Computed values

compound & system & method & remark & integrated s spin density within the atom's PAW sphere [electrons] & on-site p spin magnetisation within the PAW radius [electrons] \\
\hline
low-density amorphous InGaZnO4 (5.24 g/cm³) & O atom (neighbours Ga at 1.83 Å (which has 4 O), Ga at 1.86 Å (3 O), In at 2.22 Å (6 O); 3.11 Å from the defect) at an O vacancy (charge +1; the missing O was bonded to 2 In and 1 Ga; nearest metals In at 2.4 Å, In at 2.5 Å, Ga at 3.1 Å, Ga at 3.1 Å and In at 3.5 Å) & DFT (r2SCAN) & a learned potential made the glass; this form is never the stable one in HSE06 & 0.006 & 0.056 \\